{"compound": "HT-TiPtGe", "space_group": "Pnma", "system": "-2.25% biaxial strain in the (001) plane", "method": "r2SCAN", "distance from Pt to its farthest first-shell neighbor [Å]": 3.086, "strain perpendicular to the (001) plane [%]": 2.016}
{"compound": "Pt₄MgGa₅ intermetallic", "space_group": "Cm, no. 8", "system": "-1% axial strain in the [001] direction", "method": "r2SCAN", "distance from Pt to its farthest first-shell neighbor [Å]": 3.067, "mean strain normal to the load axis [%]": 0.368}
{"compound": "Fe₅Co₅PtNi intermetallic", "space_group": "Imm2, no. 44", "system": "biaxial ε∥ = -0.5%, (001) plane", "method": "PBEsol", "distance from Pt to its farthest first-shell neighbor [Å]": 3.042, "strain perpendicular to the (001) plane [%]": 0.824}
{"compound": "Fe₆Pt₅Ni intermetallic", "space_group": "Immm, no. 71", "method": "PBEsol", "distance from Pt to its farthest first-shell neighbor [Å]": 2.728}
{"compound": "platinum palladium germanide (PtPdGe₂)", "space_group": "Pmn2₁, no. 31", "system": "biaxial ε∥ = +1.5%, (001) plane", "method": "r2SCAN", "distance from Pt to its farthest first-shell neighbor [Å]": 3.020, "strain perpendicular to the (001) plane [%]": -1.532}
{"compound": "C16H12N2O8PtS4", "space_group": "P-1", "system": "at 6 GPa", "method": "r2SCAN+D3(BJ)", "distance from Pt to its farthest first-shell neighbor [Å]": 2.297, "relative volume change [%]": -17.30}
{"compound": "Mo3RuIrPt", "space_group": "Amm2", "system": "+2.4% uniaxial strain along [001]", "method": "r2SCAN", "distance from Pt to its farthest first-shell neighbor [Å]": 2.898, "mean strain normal to the load axis [%]": -0.700}
{"compound": "NiPt intermetallic", "space_group": "Amm2, no. 38", "system": "+0.5% axial strain in the [001] direction", "method": "r2SCAN", "distance from Pt to its farthest first-shell neighbor [Å]": 2.822, "mean strain normal to the load axis [%]": -0.198}
{"compound": "tantalum platinum silicide (TaPtSi)", "space_group": "Pnma, no. 62", "method": "r2SCAN", "distance from Pt to its farthest first-shell neighbor [Å]": 2.493}
{"compound": "PtSnZrSe₃Te₃", "space_group": "Cm, no. 8", "system": "biaxial ε∥ = +1.6%, (100) plane", "method": "r2SCAN+D3(BJ)", "distance from Pt to its farthest first-shell neighbor [Å]": 2.683, "strain perpendicular to the (100) plane [%]": -2.029}
{"compound": "Pt₃Ti₃Ge₂Si", "space_group": "Imm2, no. 44", "system": "biaxial ε∥ = -0.8%, (001) plane", "method": "r2SCAN", "distance from Pt to its farthest first-shell neighbor [Å]": 2.606, "strain perpendicular to the (001) plane [%]": 0.973}
{"compound": "zirconium platinum silicide (ZrPtSi)", "space_group": "Pnma, no. 62", "system": "+3.6% axial strain in the [100] direction", "method": "r2SCAN", "distance from Pt to its farthest first-shell neighbor [Å]": 2.671, "mean strain normal to the load axis [%]": -0.978}
{"compound": "PtHf₃S₂Se₆", "space_group": "P2/m, no. 10", "system": "-1% axial strain in the [010] direction", "method": "HSE06+D3", "distance from Pt to its farthest first-shell neighbor [Å]": 2.555, "mean strain normal to the load axis [%]": 0.178}
{"compound": "Fe2Mn3Pt2Ni", "space_group": "Pmm2", "system": "-1.5% biaxial strain in the (001) plane", "method": "PBEsol", "distance from Pt to its farthest first-shell neighbor [Å]": 3.067, "strain perpendicular to the (001) plane [%]": 2.503}
{"compound": "Fe₂CoPt₃ intermetallic", "space_group": "Cmmm, no. 65", "system": "external pressure of 20 GPa", "method": "r2SCAN", "distance from Pt to its farthest first-shell neighbor [Å]": 2.649, "relative volume change [%]": -7.223}
{"compound": "Pt₇In₃ intermetallic", "space_group": "C2/m, no. 12", "system": "external pressure of 10 GPa", "method": "r2SCAN", "distance from Pt to its farthest first-shell neighbor [Å]": 2.897, "relative volume change [%]": -4.288}
{"compound": "ordered PtSn₀.₅Ge₀.₅Se", "space_group": "P2₁, no. 4", "system": "biaxial ε∥ = -1.5%, (001) plane", "method": "HSE06", "distance from Pt to its farthest first-shell neighbor [Å]": 2.642, "strain perpendicular to the (001) plane [%]": 0.895}
{"compound": "NbPt3", "space_group": "Pmmn", "system": "-1% biaxial strain in the (100) plane", "method": "r2SCAN", "distance from Pt to its farthest first-shell neighbor [Å]": 2.827, "strain perpendicular to the (100) plane [%]": 0.872}
{"compound": "FePt₃Ni₈ intermetallic", "space_group": "P2/m, no. 10", "system": "biaxial ε∥ = +3%, (100) plane", "method": "PBEsol", "distance from Pt to its farthest first-shell neighbor [Å]": 2.631, "strain perpendicular to the (100) plane [%]": -2.864}
{"compound": "Cr₃PtAu₄ intermetallic", "space_group": "P2/m, no. 10", "system": "+1.2% axial strain in the [100] direction", "method": "PBEsol", "distance from Pt to its farthest first-shell neighbor [Å]": 2.840, "mean strain normal to the load axis [%]": -0.345}
{"compound": "Co₄Ni₅Pt intermetallic", "space_group": "Amm2, no. 38", "method": "PBEsol", "distance from Pt to its farthest first-shell neighbor [Å]": 2.574}
{"compound": "C₁₀H₁₄O₄Pt", "space_group": "P1̄, no. 2", "method": "r2SCAN+D3(BJ)", "distance from Pt to its farthest first-shell neighbor [Å]": 1.989}
{"compound": "TaPt₆Pb intermetallic", "space_group": "Amm2, no. 38", "system": "biaxial ε∥ = -1%, (100) plane", "method": "r2SCAN", "distance from Pt to its farthest first-shell neighbor [Å]": 3.052, "strain perpendicular to the (100) plane [%]": 1.170}
{"compound": "IrPtGeSi", "space_group": "Pm, no. 6", "system": "biaxial ε∥ = +0.75%, (010) plane", "method": "r2SCAN", "distance from Pt to its farthest first-shell neighbor [Å]": 3.052, "strain perpendicular to the (010) plane [%]": -0.713}